Computed values

Task: estimate the hybrid DFT (HSE06) result for Ba1 O9 Pb2 Zr3 in C2.
Answer: excess enthalpy over a mechanical mixture of Amm2 PbZrO3 and Amm2 BaZrO3 2.068 meV/atom

Task: estimate the DFT-PBEsol result for Au3 Ba1 Si1 in C2/m.
Answer: DOS near EF (about ±0.4 eV) 0.417 states/eV per atom

Task: estimate the HSE06+D3 result for a sheet of calcium hydride iodide (CaHI) in P4/nmm (number of layers: 1).
Answer: EA 2.3 eV

Q: What does r2SCANh give for a Rb substitutional on Cs (Rb_Cs) in Br2 Cl4 Cs2 Mo1 in I4/mmm (1/8 substitution) (remark: doubtful)?
A: The computed largest eigenvalue gap in the neighborhood of the Fermi level is 1.106 eV.

Task: estimate the r2SCAN+D4 result for a Sb substitutional on Bi (Sb_Bi) (3-fold site) in At1 Bi1 in C2/m (1/12 substitution).
Answer: computed largest eigenvalue gap in the neighborhood of the Fermi level 0.625 eV and computed HOMO-LUMO energy gap ΔEHL 0.625 eV

Q: What does r2SCAN50 give for a Pb substitutional on Al (Pb_Al) in Al2 P2 Sr1 in P6_3/mmc (1/12 substitution)?
A: The computed HOMO-LUMO energy gap ΔEHL is 0.000 eV.

Q: What does DFT (r2SCAN) give for a (110) film of Mn2FeGa (about 8 Å thick, with Al for the outermost Ga)?
A: The magnetic moment per atom is 1.9 μB/atom.

Q: What does DFT-PBEsol give for Au1 Ga1 Se2 (100) in Pna2_1 (10.1 Å thick)?
A: The E_vac − E_VBM is 5.4 eV.